Calculated properties

Calculations on cubic barium lutetium protactinium oxide Ba2LuPaO6 [Fm-3m, cubic] with r2SCAN+SOC yield a valence split off energy of 0.55 eV, a valence spin splitting of 0.00 meV, a valence spin splitting coefficient α of 0.00 eV Å, a conduction spin splitting of 0.00 meV and a conduction spin splitting coefficient α of 0.00 eV Å.
With DFT-r2SCAN, we obtain for La2Ni4ZnAs3 [P-4m2] a unscreened plasma energy of free electrons of 3.53 eV, a least unscreened plasma energy over polarisations of 2.82 eV, a lowest plasmon of 14.74 eV, a sunlight absorbed by an opaque piece of 49 %, a daylight through a 10 nm film of 32 % and a width of hyperbolic range of 0.00 eV.
Calculations on Ni5Rh6Ga [Immm] with DFT-r2SCAN yield an electrons per atom (filled shells, Ni 3d) of 8.7, a band centre from the Fermi level (filled shells, Ni 3d) of -2.27 eV, an electrons per atom (filled shells, Rh 4d) of 8.3, a band centre from the Fermi level (filled shells, Rh 4d) of -2.83 eV, an electrons per atom (filled shells, Ga 4s) of 1.2 and a band centre from the Fermi level (filled shells, Ga 4s) of -7.51 eV.
With r2SCAN+rVV10, we obtain for trigonal iron thorium bromide FeThBr [P-3m1, trigonal] a net magnetic moment of 0.35 μB/atom.